Simulation summary

Calculations on the (110) orthorhombic CaNiPt surface [Imma] (top layer NiPt, then Ca) with r²SCAN yield a WF of 4.19 eV.
Calculations on the (001) tetragonal Al7CuLa2 surface [P4mm] (top layer a half layer of La, then Al, 2 Al and Cu) with r²SCAN yield a WF of 2.91 eV.
With r²SCAN, we obtain for the (110) surface of TbCu4Ag [F-43m] (ending in TbCu2Ag over 2 Cu) a WF of 3.30 eV.
Calculations on the (111) cubic Al7Sr8 surface [P2_13] (top layer 3 Al, then 3 Sr) with r²SCAN yield a WF of 3.30 eV.
Calculations on the (001) tetragonal BiCu3S4 surface [I-42m] (top layer a half layer of Cu, then 2 S) with r²SCAN yield a WF of 5.62 eV.
Calculations on the (001) tetragonal PrSbTe surface [P4/nmm] (top layer Te, then Pr) with r2SCAN+rVV10 yield a WF of 5.60 eV.
With r²SCAN, we obtain for the (10-14) surface of WCoP2 [P63/mmc] (ending in P over P and W2Co2) a WF of 5.00 eV.
With r²SCAN, we obtain for the (101) tetragonal Ni2Pd5 surface [I4/mmm] (top layer a half layer of Pd, then Pd and Ni) a WF of 4.64 eV.
Calculations on the (211) filled skutterudite LaP12Ru4 surface (top layer P, then P, P, P and Ru2P2) with r²SCAN yield a WF of 5.07 eV.
Calculations on the (111) cubic Al2CV3 surface [P4_132] (top layer Al, then 3 Al) with r²SCAN yield a WF of 4.59 eV.
Calculations on the (100) orthorhombic B4OsTm surface [Pbam] (top layer B, then B) with r²SCAN yield a WF of 4.78 eV.
With r²SCAN, we obtain for the (101) surface of SrIrPtSn2 [P4/nmm] (ending in 2 Sr over PtSn) a WF of 2.18 eV.
With r²SCAN, we obtain for the (100) surface of Ba2IrPtZn6 [Fm-3m] (ending in Ba2Zn2 over IrPtZn4) a WF of 3.01 eV.
Calculations on the (011) orthorhombic Ge5Ti6 surface [Ibam] (top layer Ge, then Ti) with r²SCAN yield a WF of 4.27 eV.
Calculations on the (110) cubic Cu3Si surface [Pm-3m] (top layer a half layer of Cu, then CuSi) with r²SCAN yield a WF of 4.54 eV.
With r²SCAN, we obtain for the (100) cubic GaMnRh2 surface [Fm-3m] (top layer 2 Rh, then MnGa) a WF of 4.21 eV.